compound; space group; method; remark; formation energy from the elements [eV/atom]
orthorhombic ordered Mg0.5Zn0.5O; No. 40; r2SCAN; doubtful: it includes the strain energy of another functional's geometry; -2.3